r2SCAN on HSE06 geometries gives the Ga_Al–Vac_N center in wurtzite aluminium nitride (charge 0, spin 1/2, about C1 symmetry, nucleus: N with 3 Al at 1.86 to 1.88 Å and 1 Ga at 1.97 Å, 1.97 Å from the atom with the most spin) (remark: in a test radical the isotropic part was over 25% off the all-electron value) an isotropic ¹⁴N hyperfine coupling a of 20.1 MHz and an axial ¹⁴N hyperfine coupling b (A∥ = a + 2b) of 2.46 MHz.

r2SCAN on HSE06 geometries gives the Vac_B–H_i center in boron nitride (space group F-43m) (charge -1, spin 1/2, about Cs symmetry, nucleus: N with 3 B at 1.52 to 1.53 Å, with the most spin) (remark: in a test radical the isotropic part was over 25% off the all-electron value) an isotropic ¹⁴N hyperfine coupling a of 56.5 MHz and an axial ¹⁴N hyperfine coupling b (A∥ = a + 2b) of 31.6 MHz.

DD-PBE0 on HSE06 geometries predicts that the Ta_Ga defect in wurtzite gallium mononitride (space group P63mc) (charge +1, spin 1/2, about Cs symmetry, nucleus: N with 3 Ga at 1.97 to 1.98 Å and 1 Ta at 2.02 Å, 2.02 Å from the atom with the most spin) has an isotropic ¹⁴N hyperfine coupling a of -3.05 MHz, an axial ¹⁴N hyperfine coupling b (A∥ = a + 2b) of 1.59 MHz, a quadrupole coupling eQVzz/h of ¹⁴N of -1.09 MHz and a net spin on the atom (in its Voronoi cell) of 0.046 electrons.